With transition-state theory on r2SCAN+rVV10 (no better than guessing on published processes), we obtain for the initial uptake of MoCl5 after the inhibitor butanal (100 Pa; a full layer wherever it stays) on bare Mo(110) versus β-Si3N4(0001) with 6.0 OH and 6.0 NH per nm² (precursor at 10 Pa) (remark: this method missed its lab check on sticking probabilities; first steps on ideal surfaces, not a film's selectivity; the limits are for a further step that takes 1 s or no time; the slab has a lower form; this approach missed its lab check on selectivity; uptake on Mo(110) is rough; uptake on hydroxylated Si3N4 may be too high) a lower-bound estimate of the decadic logarithm of the uptake-rate ratio of Mo(110) to hydroxylated Si3N4 at 250 °C of -0.6, a lower-bound estimate of the decadic logarithm of the uptake-rate ratio of Mo(110) to hydroxylated Si3N4 at 400 °C of 2.1, a lower-bound estimate of the decadic logarithm of the uptake-rate ratio of Mo(110) to hydroxylated Si3N4 at 550 °C of -0.8, an upper-bound estimate of the decadic logarithm of the uptake-rate ratio of Mo(110) to hydroxylated Si3N4 at 250 °C of 4.2, an upper-bound estimate of the decadic logarithm of the uptake-rate ratio of Mo(110) to hydroxylated Si3N4 at 400 °C of 3.3 and an upper-bound estimate of the decadic logarithm of the uptake-rate ratio of Mo(110) to hydroxylated Si3N4 at 550 °C of 2.7.